trigonal In3Ni (space group P-3m1) by RPBE (remark: on (11−21)) -> Cdl (RPBE) 20.7 μF/cm², potential of zero charge (RPBE) -0.90 V
monoclinic cobalt monogermanide by RPBE (remark: on (31−1)) -> Cdl (RPBE) 15.8 μF/cm², potential of zero charge (RPBE) -0.26 V
trigonal InBi4Te7 (space group P-3m1) by RPBE (remark: on (0001)) -> Cdl (RPBE) 10.8 μF/cm², potential of zero charge (RPBE) -0.15 V